DFT results

When the reaction Hf(NMe2)4 → Hf(NMe2)3* + NMe2* (Hf(NMe2)4 = tetrakis(dimethylamido)hafnium) at a full inhibitor layer of pyridine (bound by pyridine → C5H4N* + ½ H2; 4.6 per nm²) on clean Mo(110) (1.54 nm² cell, gas at 10 Pa) is calculated with transition-state theory on r²SCAN+rVV10 (remark: not checked against measurements; a higher saddle may lie on the way; with estimated vibrations), the log10(A / s⁻¹) for the reaction from the adsorbed state at 250 °C is 9.0 and the lg(k/s⁻¹) for the reaction starting from the adsorbed state, 250 °C is -25.8.
We ran transition-state theory on r²SCAN+rVV10 on the reaction CoCp2 → C10H9Co* + H* (by C-H scission; CoCp2 = bis(cyclopentadienyl)cobalt) at a full inhibitor layer of aniline (bound by aniline → C6H6N* + ½ H2; 5.4 per nm²) on clean Cu(111) (1.48 nm² cell, gas at 10 Pa) (remark: not checked against measurements; a structure isn't fully relaxed; a surface atom is drawn up, over an unknown barrier; from a constrained structure, not a true saddle; with estimated vibrations) and found that its log10(A / s⁻¹) for the reaction from the adsorbed state at 250 °C is 11.2 and its lg(k/s⁻¹) for the reaction starting from the adsorbed state, 250 °C is -16.9.
When the reaction MoO2Cl2 → MoO2Cl* + Cl* at a full inhibitor layer of butanal (bound by butanal → C4H7O* + ½ H2; 4.0 per nm²), less one molecule per cell, on clean W(110) (1.48 nm² cell, gas at 10 Pa) is calculated with transition-state theory on r²SCAN+rVV10 (remark: not checked against measurements; an unconfirmed saddle; with estimated vibrations), the log10(A / s⁻¹) for the reaction from the adsorbed state at 400 °C is 13.2 and the lg(k/s⁻¹) for the reaction starting from the adsorbed state, 400 °C is 12.5.
We ran transition-state theory on r²SCAN+rVV10 on the reaction N-H* + Hf(MeCp)2Me(OMe) → N-Hf(MeCp)2Me* + MeOH (Hf(MeCp)2Me(OMe) = methoxo(methyl)bis(methylcyclopentadienyl)hafnium) at a full inhibitor layer of acetylacetone (enol) (bound by Hacac + NH2* → C5H7O2* + NH3; 3.4 per nm²) on a-Si$_{3}$N$_{4}$ surface bearing 4.3 NH$_{2}$ groups and 4.3 NH groups per nm² (1.16 nm² cell, gas at 10 Pa) (remark: not checked against measurements; from a constrained structure, not a true saddle; its edge-sharing tetrahedra may be unusually reactive; one patch of a glass that a learned potential made; the slab has a lower form; with estimated vibrations) and found that its log10(A / s⁻¹) for the reaction from the adsorbed state at 250 °C is 9.8 and its lg(k/s⁻¹) for the reaction starting from the adsorbed state, 250 °C is -71.3.
We ran transition-state theory on r²SCAN+rVV10 on the reaction O-H* + HfCp(NMe2)3 → O-Hf(C5H5)(NMe2)2* + HNMe2 (HfCp(NMe2)3 = (cyclopentadienyl)tris(dimethylamido)hafnium) at a full inhibitor layer of butyltrihydroxysilane (bound by Si(nBu)(OH)3 + H* → SiC4H11O2* + H2O; 2.8 per nm²), less one molecule per cell, on amorphous SiO2 with 4.1 OH per nm² (1.45 nm² cell, gas at 10 Pa) (remark: not checked against measurements; one patch of a glass that a learned potential made; the slab has a lower form; with estimated vibrations) and found that its log10(A / s⁻¹) for the reaction from the adsorbed state at 250 °C is 9.8 and its lg(k/s⁻¹) for the reaction starting from the adsorbed state, 250 °C is 12.3.
We ran transition-state theory on r²SCAN+rVV10 on the reaction [C4H9S]* + Ru(EtCp)(dmpd) → dmpd* + [C4H9S]Ru(EtCp) (Ru(EtCp)(dmpd) = (2,4-dimethylpentadienyl)(ethylcyclopentadienyl)ruthenium) at a full inhibitor layer of butanethiol (bound by BuSH → C4H9S* + ½ H2; 5.6 per nm²) on bare (100) face of TiN (1.78 nm² cell, gas at 10 Pa) (remark: not checked against measurements; from a constrained structure, not a true saddle; the reference layer relaxed to a lower form; with estimated vibrations) and found that its log10(A / s⁻¹) for the reaction from the adsorbed state at 250 °C is 13.9 and its lg(k/s⁻¹) for the reaction starting from the adsorbed state, 250 °C is -66.8.
We ran transition-state theory on r²SCAN+rVV10 on the reaction [CH3O3S]* + HfCl4 → Cl* + [CH3O3S]HfCl3* at a full inhibitor layer of methanesulfonic acid (bound by MeSO3H + OH* → CH3SO3* + H2O; 4.2 per nm²) on a-HfO$_{2}$ with a surface OH coverage of 6.7 per nm² (1.19 nm² cell, gas at 10 Pa) (remark: not checked against measurements; from a constrained structure, not a true saddle; one patch of a glass that a learned potential made; the constraint may raise the top; with estimated vibrations) and found that its log10(A / s⁻¹) for the reaction from the adsorbed state at 250 °C is 13.1.
When the reaction RuCpEt(CO)2 → C9H9O2Ru* + H* (by C-H scission; RuCpEt(CO)2 = dicarbonyl(cyclopentadienyl)(ethyl)ruthenium) at a full inhibitor layer of acetylacetone (enol) (bound by Hacac → C5H7O2* + ½ H2; 2.5 per nm²), less one molecule per cell, on clean Ru(0001) (1.57 nm² cell, gas at 10 Pa) is calculated with transition-state theory on r²SCAN+rVV10 (remark: not checked against measurements; with estimated vibrations), the log10(A / s⁻¹) for the reaction from the adsorbed state at 250 °C is 11.0, the lg(k/s⁻¹) for the reaction starting from the adsorbed state, 250 °C is 12.4, the lg(k$_{rev}$/s⁻¹), T = 250 °C is 7.5 and the log10 of the reactive sticking coefficient at 250 °C is 0.0.
When the reaction O-[C4H12NSi]* + MoCl5 → O-MoCl4* + [C4H12NSi]Cl at a full inhibitor layer of bis(dimethylamino)dimethylsilane (bound by SiMe2(NMe2)2 + H* → SiC4H12N* + C2H7N; 1.9 per nm²) on amorphous-like RuO$_{2}$ layer on Ru(0001) with 3.8 surface OH per nm² (modelling Ru's native oxide) (1.57 nm² cell, gas at 10 Pa) is calculated with transition-state theory on r²SCAN+rVV10 (remark: not checked against measurements; a structure isn't fully relaxed; an upper limit; from a constrained structure, not a true saddle; its electronic state is in doubt; one patch of a glass that a learned potential made; the adsorbed precursor is ionized, so this holds only at about one per cell; the true top may be higher; with estimated vibrations), the log10(A / s⁻¹) for the reaction from the adsorbed state at 400 °C is 11.0 and the lg(k/s⁻¹) for the reaction starting from the adsorbed state, 400 °C is -7.1.
We ran transition-state theory on r²SCAN+rVV10 on the reaction Hf(NMe2)4 → Hf(NMe2)3* + NMe2* (Hf(NMe2)4 = tetrakis(dimethylamido)hafnium) at a full inhibitor layer of acetic acid (bound by AcOH + OH* → C2H3O2* + H2O; 5.6 per nm²) on OH-covered Cu$_{2}$O(100) (5.6 bridging OH per nm²), a model for native Cu oxide (1.43 nm² cell, gas at 10 Pa) (remark: not checked against measurements; a surface atom is drawn up, over an unknown barrier; from a constrained structure, not a true saddle; its electronic state is in doubt; with estimated vibrations) and found that its log10(A / s⁻¹) for the reaction from the adsorbed state at 250 °C is 13.6 and its lg(k/s⁻¹) for the reaction starting from the adsorbed state, 250 °C is -4.0.
When the reaction [C2H3O2]* + Hf(NMe2)4 → NMe2* + [C2H3O2]Hf(NMe2)3 (Hf(NMe2)4 = tetrakis(dimethylamido)hafnium) at a full inhibitor layer of acetic acid (bound by AcOH + OH* → C2H3O2* + H2O; 3.4 per nm²), less one molecule per cell, on amorphous WO3 with 4.1 OH per nm² (a model of tungsten's native oxide) (1.46 nm² cell, gas at 10 Pa) is calculated with transition-state theory on r²SCAN+rVV10 (remark: not checked against measurements; from a constrained structure, not a true saddle; may be too low, as electrons probably enter the slab's coarsely sampled conduction band; one patch of a glass that a learned potential made; with estimated vibrations), the log10(A / s⁻¹) for the reaction from the adsorbed state at 250 °C is 13.1 and the lg(k/s⁻¹) for the reaction starting from the adsorbed state, 250 °C is -2.7.
We ran transition-state theory on r²SCAN+rVV10 on the reaction HfI4 → HfI3* + I* on a-Ta$_{2}$O$_{5}$ with a surface OH coverage of 4.7 per nm² (1.27 nm² cell, gas at 10 Pa) (remark: this method missed its lab check on sticking probabilities; a lower path may exist; includes a surface proton's move; one patch of a glass that a learned potential made; the saddle covers only part of the step; the slab has a lower form; with estimated vibrations) and found that its log10(A / s⁻¹) for the reaction from the adsorbed state at 250 °C is 11.7 and its lg(k/s⁻¹) for the reaction starting from the adsorbed state, 250 °C is 3.7.